Computed values

| Compound | Space group | Case | Method | Remark | Result | experiment |
|---|---|---|---|---|---|---|
| rhombohedral BiOF | R3̄m | (0001) plane strained biaxially by -2.4% | GW (G0W0 from PBE) | - | calculated smallest direct gap 4.230 eV | unstrained BiOF (matlockite (PbFCl) type, P4/nmm): band gap = 3.6 eV |
| demicheleite-(I) (BiSI) | Pnma | -1.5% [100] uniaxial strain | r²SCAN+rVV10 | - | electron band mass 0.35 mₑ | - |
| monoclinic ordered Hf₀.₅Zr₀.₅GeO₄ | P2 | - | DFT (r2SCAN) | - | average of the 6 shortest interatomic distances from the Ge site 1.937 Å | - |
| orthorhombic VTi₃Si₄ | Pmmm | (001) plane strained biaxially by +1% | DFT (PBEsol) | - | unit-cell parameter a 3.535 Å; unit cell dimension b 4.226 Å; length of lattice vector c 7.448 Å; volumetric mass density 4.580 g/cm³; mean nearest-neighbour (NN) spacing 2.554 Å; smallest first-neighbour distance of vanadium 2.537 Å | - |
| rhombohedral ordered Sc₀.₅Al₀.₅N | R3̄m | (101̄0) plane strained biaxially by +2.4% | DFT (PBE) | - | out-of-plane strain normal to (101̄0) -1.168 % | - |
| rhombohedral ordered Cd₀.₅Hg₀.₅Te | R3m | -1.5% strain along the [11̄00] axis, no transverse cell relaxation | DFT (PBEsol) | - | energy relative to the unstrained structure 1.715 meV per atom; longitudinal stress in uniaxial tension (+) or compression (−) -0.983 GPa | - |
| simple cubic As | - | - | WC | doubtful | D(E) averaged from about 0.2 eV below to about 0.2 eV above EF 0.424 states/eV per atom | - |
| cubic Zn₃As₂ | Ia3̄ | biaxially strained by +2% in the (001) plane, cell otherwise fixed | DFT (PBE) | - | mean nearest-neighbour (NN) spacing 2.505 Å; smallest first-neighbour distance of arsenic 2.490 Å; longest As bond length in the first coordination shell 2.615 Å | - |
| trigonal CuAgInSn | P3m1 | (101̄0) plane strained biaxially by +1% | DFT (PBEsol) | doubtful | longest Cu bond length in the first coordination shell 2.696 Å | - |
| O3-NiO₂ | - | (0001) plane strained biaxially by +2.4% | PBE+D3(BJ) | doubtful | direction-averaged hole mass mh (harmonic mean) 3.876 mₑ | - |
| Pt | Fm-3m | - | DFT (r2SCAN) | - | elastic stiffness constant C44 60.95 GPa | C44 = 76.5 GPa (single crystal, 300 K) |
| bcc Cr | - | - | DFT (PBE) | doubtful | D(E) averaged from about 0.2 eV below to about 0.2 eV above EF 0.709 states/eV per atom; average electron speed at the Fermi level 5.165 10⁵ m/s; GH 123.0 GPa; E_Hill 318.9 GPa; elastic stiffness constant C11 490.4 GPa; elastic stiffness constant C12 144.9 GPa | shear modulus = 115.4 GPa, Young's modulus = 290 GPa (wire), C11 = 339.8 GPa (bcc, 298 K), C12 = 68 GPa (cubic, single crystal, 298 K, adiabatic) |